Calculated properties

With transition-state theory on optB88-vdW//r²SCAN+rVV10, we obtain for RuO4 adsorbed on a full inhibitor layer of isopropanol (bound by iPrOH → C3H7O* + ½ H2; 3.4 per nm²) on Cu (111), bare (10 Pa gas pressure, 1.48 nm² cell) (remark: not checked against measurements; the inhibitors move aside, over an unknown barrier; with estimated vibrations) a log10 of the equilibrium fractional coverage by the intact molecule, ignoring reactions (250 °C) of 0.0.